Computed values

Task: estimate the r2SCAN meta-GGA result for nitrogen substituting for oxygen in amorphous gallium zinc oxide with Ga:Zn = 1:1 (charge q = 0, N bound to two Ga atoms at 1.91 and 1.92 Å and one Zn atom at 1.93 Å) (remark: a learned potential made the glass).
Answer: Bader charge q_Bader of that N -1.17 e